| crystal | space group | functional | average volume per atom [Å³/atom] |
|---|---|---|---|
| tungsten triselenide | Im-3 | GAM | 23.8 |